Q: What does RPA@r2SCAN give for AuPS2 [Pm]?
A: The formation energy is -0.18 eV/atom.

Task: estimate the rVV10 result for triclinic C3H5NO2 [P-1, triclinic].
Answer: formation energy -0.50 eV/atom

Task: estimate the PBEsol+D3(BJ) result for trirutile Bi2MgO6 (remark: doubtful: it includes the strain energy of another functional's geometry).
Answer: formation energy -1.25 eV/atom

Task: estimate the r²SCAN result for rhombohedral TiSi4C5 [R3m, rhombohedral].
Answer: formation energy -0.30 eV/atom

Q: What does r²SCAN give for rhombohedral Sc3S2 (scandium sulfide) [R-3m, rhombohedral]?
A: The formation energy is -1.70 eV/atom.

Task: estimate the r²SCAN result for CsBe4Sb3 [P4/mmm].
Answer: formation energy -0.01 eV/atom

Task: estimate the r²SCAN result for LuAgSe2 [P-421m].
Answer: formation energy -1.36 eV/atom

Q: What does GGA-PBEsol give for trigonal Zr-Au-Mg compound Zr2Au4Mg3 [P-3m1, trigonal]?
A: The formation energy is -0.51 eV/atom.

Task: estimate the optPBE-vdW result for monoclinic Y-Co-Ag compound Y8CoAg2 [C2/m, monoclinic] (remark: doubtful: it includes the strain energy of another functional's geometry).
Answer: formation energy -0.15 eV/atom

Task: estimate the r²SCAN result for Ag4MoTe4 [I-42m].
Answer: formation energy 0.01 eV/atom

Task: estimate the MACE-MPA-0 (machine-learned potential) result for tetragonal Fe-Co-Cd compound FeCo5Cd2 [I4/mmm, tetragonal].
Answer: formation energy 0.18 eV/atom

Task: estimate the optB88-vdW result for tetragonal PtTa2SiGe [I4/m, tetragonal] (remark: doubtful: it includes the strain energy of another functional's geometry).
Answer: formation energy -0.26 eV/atom

Task: estimate the HSE06+D3(BJ) result for trigonal InSbTe3 [P3m1, trigonal] (remark: doubtful: it includes the strain energy of another functional's geometry).
Answer: formation energy -0.22 eV/atom

Task: estimate the HSE result for tetragonal HfMo3N2 (hafnium molybdenum nitride) [P4mm, tetragonal].
Answer: formation energy -0.68 eV/atom

Q: What does HSE give for monoclinic Pd-Co compound Pd3Co7 [C2/m, monoclinic] (remark: doubtful: it includes the strain energy of another functional's geometry)?
A: The formation energy is -0.17 eV/atom.

Task: estimate the AM05 result for trigonal NaMgBiI6 (sodium magnesium bismuth iodide) [P312, trigonal] (remark: doubtful: it includes the strain energy of another functional's geometry).
Answer: formation energy -1.03 eV/atom

Q: What does DFT-LDA give for cubic Mg-Ni-Cu compound Mg2NiCu [Fm-3m, cubic]?
A: The formation energy is -0.09 eV/atom.

Task: estimate the DFT-LDA result for ZrNi3Ge2Si2 [Pm] (remark: doubtful: it includes the strain energy of another functional's geometry).
Answer: formation energy -0.41 eV/atom

Q: What does DFT-LDA give for tetragonal Pt2Pb2SSe3 [P4mm, tetragonal]?
A: The formation energy is -0.31 eV/atom.

Q: What does r²SCAN give for hexagonal BaMn4O7 (barium manganese oxide) [P6_3/m, hexagonal] (remark: not the ground state)?
A: The formation energy is -2.24 eV/atom.

Task: estimate the GGA-PBEsol result for orthorhombic Ga4BSbAs4 [Imm2, orthorhombic].
Answer: formation energy -0.11 eV/atom

Task: estimate the DFT-LDA result for KLiMnCl6 [P312] (remark: doubtful: it includes the strain energy of another functional's geometry).
Answer: formation energy -1.48 eV/atom

Task: estimate the WC result for tetragonal Tl2PdIr2FeTi2 [P-4m2, tetragonal] (remark: doubtful: it includes the strain energy of another functional's geometry).
Answer: formation energy -0.19 eV/atom

Task: estimate the GGA-PBEsol result for orthorhombic Ru3Ga2B2 (ruthenium gallium boride) [Cmmm, orthorhombic].
Answer: formation energy -0.25 eV/atom

Q: What does SevenNet-0 (machine-learned potential) give for trigonal RbCuInF6 (rubidium copper indium fluoride) [P-31c, trigonal]?
A: The formation energy is -2.25 eV/atom.

Q: What does HSE give for monoclinic Zn2Si2P3Bi [C2, monoclinic]?
A: The formation energy is -0.18 eV/atom.

Q: What does PET-OMAD-S (machine-learned potential) give for cubic Rb2AgRhCl6 (rubidium silver rhodium chloride) [Fm-3m, cubic]?
A: The formation energy is -1.19 eV/atom.

Q: What does HSE give for Pb3Zn2Te5 [R-3m] (remark: doubtful: it includes the strain energy of another functional's geometry)?
A: The formation energy is -0.35 eV/atom.

Task: estimate the HSE result for hexagonal Zr-Fe-Al compound Zr2FeAl3 [P6_3/mmc, hexagonal] (remark: not the ground state; doubtful).
Answer: formation energy -0.49 eV/atom

Task: estimate the GGA-PBEsol result for rhombohedral AuIF6 [R-3, rhombohedral].
Answer: formation energy -1.25 eV/atom

Task: estimate the r²SCAN result for BeNaAgSiSe4 [I-4] (I-4 order with 33% unlike pairs).
Answer: formation energy -0.62 eV/atom

Q: What does GGA-PBEsol give for orthorhombic HfZrSn2As2 (hafnium zirconium tin arsenide) [Ima2, orthorhombic]?
A: The formation energy is -0.55 eV/atom.